With EAM (force field), we obtain for tetragonal Al5W2Ti [P4/mmm, #123] (+1% strain along the [110] axis, no transverse cell relaxation) an energy relative to the unstrained cell of 0.919 meV/atom and a uniaxial stress, positive in tension of 1.674 GPa.